First-principles data

When Ca2AuPd intermetallic [P4/mmm] is calculated with GGA-PBEsol, the θD from elastic constants is 227.8 K. When CsTaOBrF3 [P1] is calculated with HSE06+D3(BJ), the θD from elastic constants is 146.9 K.